DFT results

Q: What does r2SCAN give for an O atom (bonded to 1 In and 2 Zn; 3.48 Å from the defect) at an O vacancy (charge 0; the missing O was bonded to 1 In, 1 Ga and 1 Zn; nearest metals Ga at 1.4 Å, In at 1.8 Å, Zn at 2.5 Å, In at 3.5 Å and In at 3.5 Å) in amorphous phase of In-Ga-Zn-O with 1:1:4 cation stoichiometry (remark: not checked against measurements; a learned potential made the glass; with the core hole its sign may differ)?
A: The initial-state oxygen 1s core-electron binding energy minus its mean value in the film without defects is -0.13 eV and the initial-state ΔBE(O 1s) vs. the same atom without the defect is -0.02 eV.